Q: What does RPBE//r2SCAN+rVV10 give for the ligand transfer O* + POCl3 → O-POCl2* + Cl*, which hands Cl to a top In atom (originally bonded to 5 O) on bare bixbyite In2O3(111) (1.78 nm² cell) (remark: not checked against measurements)?
A: The adsorption energy before reaction (negative if bound) is 0.51 eV.

Q: What does r2SCAN+rVV10 give for GeCl4 adsorbed on bare monoclinic HfO2(-111) (coverage 0.76 per nm², intact) (remark: not checked against measurements; at best metastable, as a reacted form is lower in r2SCAN+rVV10)?
A: The ΔE_ads (negative means binding) is -1.83 eV.